[LAK] trigonal Al2NP (P3m1), (11-20) facet, thickness t = 3.5 Å: IP = 5.98 eV
[MACE-MPA-0 (machine-learned potential)] ilmenite-type magnesium titanate, (11-20) facet, thickness t = 7.6 Å: specific surface energy = 1.19 J m-2
[PBEsol] Zr2AlN MAX phase, (10-10) facet, thickness t = 5.6 Å: specific surface energy = 2.17 J m-2
[optB86b-vdW] orthorhombic ordered Si0.5Ge0.5 (Imm2), Sn_Ge center, sublattice concentration 1/16 (remark: doubtful: it includes the strain energy of another functional's geometry): ΔE_sub = 0.35 eV
[LDA] tetragonal ordered PbS0.4Se0.4Te0.2 (I4mm), (100) facet, thickness t = 8.6 Å: electron affinity = 4.03 eV
[rev-vdW-DF2] trigonal Sc2Ge2Se3S2 (P-3m1): atomic volume = 22.2 Å^3/atom
[r²SCAN+rVV10] rhombohedral ordered Na0.5Li0.5Ta0.5Nb0.5O3 (R3) (remark: doubtful): electron effective mass = 2.21 m_e
[PBE+D3(BJ)] orthorhombic Cs3BrI2 (Cmmm), (100) facet, thickness t = 12.6 Å (remark: doubtful: it includes the strain energy of another functional's geometry): specific surface energy = 0.23 J m-2
[PBEsol] triclinic ordered Ta1.5Nb1.5PN2 (P1): atomic volume = 12.4 Å^3/atom
[PBE] V4GeS8 (I-4m2): cell parameter a = 6.863 angstrom, unit-cell edge length c = 9.706 angstrom
[PET-MAD-S 1.6 (machine-learned potential)] hexagonal copper(II) sulfide, neutral v_S center (4-fold site), in the sulfur-rich limit, using a cell of 36 atoms: defect formation enthalpy ΔH_f = 1.72 eV
[PBEsol] orthorhombic ScVSi4 (F222): E_f = -0.47 eV per atom
[PBE] orthorhombic HfTaSi (Fmmm), (110) facet, thickness t = 4.5 Å: average nearest-neighbor distance = 2.660 angstrom, slab thickness between the outermost nuclei = 2.995 angstrom, minimum interatomic distance = 2.623 angstrom
[PET-OMAD-S+D3(BJ) (machine-learned potential)] Sb8SeSTe10 (P-1): bulk modulus K = 49 GPa
[PBE] monoclinic ordered W0.5Mo0.5O3 (P21): atomic volume = 14.4 Å^3/atom
[rev-vdW-DF2] rhombohedral CdGeHf2Cl12 (R-3m): E_f = -1.57 eV per atom
[r2SCAN] tetragonal CoAl3 (P4/mmm), Au_Co center, sublattice concentration 1/8: DOS within ~0.4 eV of E_F = 0.423 states/eV per atom
[PW91] cubic ZrW2 (Fd-3m), neutral W_Zr center, supercell of 24 atoms: DOS within ~0.4 eV of E_F = 0.503 states/eV per atom
[revPBE] orthorhombic HfSnO4 (Cmmm), W_Sn center, +1.6% (100) epitaxial strain ({110} in tetragonal indexing), dopant fraction 1/4 (remark: doubtful: it includes the strain energy of another functional's geometry): ΔE_sub = -0.01 eV
[rev-vdW-DF2] trigonal WNbSe3Te (P3m1), neutral Te_Nb center, supercell of 24 atoms: DOS within ~0.4 eV of E_F = 0.323 states/eV per atom
[AM05] orthorhombic ordered Sc0.4In0.4Al0.2N (Imm2), (010) facet, thickness t = 9.1 Å: electron affinity = 2.65 eV
[PBE] monoclinic NiFe (C2/m), (100) facet, thickness t = 12.3 Å: magnetic moment per atom = 1.68 Bohr magnetons per atom
[PBE] monoclinic KO3Cl (P21/m), Se_Cl center, sublattice concentration 1/8: net spin magnetization integrated over the cell = 1 Bohr magnetons, maximum site-projected spin moment = 0.251 Bohr magnetons
[LDA] W2Si3Ge (Amm2), (010) surface, 9.1 Å film (remark: doubtful: it includes the strain energy of another functional's geometry): specific surface energy = 2.43 J m-2